{"formula": "C3H8ON2", "sg": "Fdd2", "xc": "HSE06", "electronic dielectric constant": 2.30, "refractive index": 1.52, "optical birefringence": 0.065, "sub-bandgap reflectance": 0.042, "electronic dipole polarizability [Å³ per formula unit]": 8.52}